First-principles data

Calculations on RbSn2F5 (#44) (gap: G0W0, wavelength: 240, thickness: 500) with r2SCAN+rVV10 yield a calculated Kane energy EP of the lowest direct interband transition of 3.62 eV. With r²SCAN, we obtain for Li2Cd3SiAs4 (#121) a calculated Kane energy EP of the lowest direct interband transition of 6.93 eV and a calculated absorption onset relative to the band gap of 0.23 eV. Calculations on RbAuBr3 (#12) with r2SCAN+rVV10 yield a calculated Kane energy EP of the lowest direct interband transition of 2.97 eV. Calculations on Rb2BiH (#63) with r²SCAN yield a calculated Kane energy EP of the lowest direct interband transition of 0.00 eV and a calculated absorption onset relative to the band gap of 0.20 eV. With r²SCAN, we obtain for BaUO2F4 (#2) a calculated Kane energy EP of the lowest direct interband transition of 0.00 eV. With r²SCAN, we obtain for Mg2BeP2 (#156) a calculated Kane energy EP of the lowest direct interband transition of 0.05 eV. Calculations on Sr2AsH (#166) with r²SCAN yield a calculated Kane energy EP of the lowest direct interband transition of 0.05 eV and a calculated absorption onset relative to the band gap of 0.51 eV. With r2SCAN+rVV10, we obtain for ThTiBr4Cl4 (#82) a calculated Kane energy EP of the lowest direct interband transition of 0.02 eV. With r²SCAN, we obtain for Ba2SbO4 (C2/m) (gap: HSE06, wavelength: 589, thickness: 500) a calculated Kane energy EP of the lowest direct interband transition of 1.52 eV. Calculations on Cs6S3Br7 (#3) with r2SCAN+rVV10 yield a calculated Kane energy EP of the lowest direct interband transition of 0.00 eV. With r2SCAN+rVV10, we obtain for Tl2TiS3 (Cmcm) a calculated Kane energy EP of the lowest direct interband transition of 0.00 eV and a calculated absorption onset relative to the band gap of 0.46 eV. With r2SCAN+rVV10, we obtain for RbAuBrCl2 (#12) a calculated Kane energy EP of the lowest direct interband transition of 2.42 eV. Calculations on BaHgO2 (#182) with r²SCAN yield a calculated Kane energy EP of the lowest direct interband transition of 0.01 eV. With GGA-PBE, we obtain for Cs3Ag3Sb2 (#166) (gap: HSE06, wavelength: 589, thickness: 500) a calculated Kane energy EP of the lowest direct interband transition of 0.69 eV. With r2SCAN+D4, we obtain for ZnCl2 (Pna21) a calculated Kane energy EP of the lowest direct interband transition of 2.34 eV and a calculated absorption onset relative to the band gap of 0.04 eV. With r2SCAN+rVV10, we obtain for LaOBr3 (#4) a calculated Kane energy EP of the lowest direct interband transition of 0.00 eV.